Calculated properties

hexagonal YPb2 (P6/mmm)
functional: DFT-LDA
remark: doubtful
density of states at the Fermi level: 0.592 states/eV per atom

orthorhombic MnWCoNi (Fmmm), +1.5% (001) biaxial strain, out-of-plane dimension fixed
functional: r²SCAN
density of states at the Fermi level: 1.069 states/eV per atom
E_strained − E_unstrained: 11.07 meV/atom
mean biaxial stress (tension positive): 9.820 GPa

tetragonal TaIrAl2 (I-4m2), under uniaxial strain of +2.4% in the [110] direction, other dimensions fixed
functional: revTPSS
density of states at the Fermi level: 0.566 states/eV per atom
avg. Fermi velocity vF: 3.457 10⁵ m/s

BiO2 (Fm-3m)
functional: DFT-LDA
density of states at the Fermi level: 0.703 states/eV per atom
avg. Fermi velocity vF: 2.819 10⁵ m/s

cubic CdTe (Fm-3m), at the lattice parameters of SnTe
functional: GGA-PBEsol
density of states at the Fermi level: 0.582 states/eV per atom
avg. Fermi velocity vF: 4.587 10⁵ m/s
G_VRH: 13.25 GPa
E_Hill: 34.05 GPa
elastic tensor component C11: 41.77 GPa
elastic tensor component C12: 18.65 GPa
expt.: unstrained CdTe (F-43m): shear modulus 14.2 GPa; unstrained CdTe (zincblende, F-43m): Young's modulus 37 GPa

hexagonal ZrN (P-6m2), at the lattice parameters of NbN
functional: GGA-PBE
density of states at the Fermi level: 0.735 states/eV per atom
avg. Fermi velocity vF: 3.376 10⁵ m/s

cubic TaN
functional: GGA-PBE
density of states at the Fermi level: 0.428 states/eV per atom
avg. Fermi velocity vF: 9.284 10⁵ m/s

orthorhombic TiNb (Pmmn)
functional: WC
density of states at the Fermi level: 1.010 states/eV per atom